Computed values

Q: What does r²SCAN give for C interstitial at the coincidence-site-lattice interface between Al3Sc(111) and Ta-terminated TaN(0001) with the WC structure (Γ = 1/0.87 atoms/nm², 1:4 interface supercell, twisted by 0°, TaN lattice strained -1.6% and -1.6%) (remark: not checked against measurements; an idealized interface, with no sites tried inside the TaN; a lower, rearranged form isn't counted; the host has moments that may be an artifact; the conductor would break within itself first)?
A: The fracture-surface segregation energy of an interstitial solute relative to bulk Al3Sc, solute on the Al3Sc side (negative if bound) is -0.65 eV.